A 2D sheet of Nb3S3Te2Se was studied in LDA (remark: doubtful: the cell and its end members may not have kept one structure), where its energy of mixing from NbSSe and NbSTe as such sheets equals -4.940 meV/atom.